DFT results

Ru₂HfGa [P4/mmm, No. 123] by DFT (r2SCAN) (remark: metallic, and in good metals electrons carry most of the heat) -> electron thermal conductivity ke at 300 K (WF law) 65 W m⁻¹ K⁻¹, B/G 2.27, compressional wave velocity 5.25 km s⁻¹, transverse sound velocity 2.77 km s⁻¹, average speed of sound 3.09 km s⁻¹, T_Debye 373 K, minimum lattice thermal conductivity 0.98 W m⁻¹ K⁻¹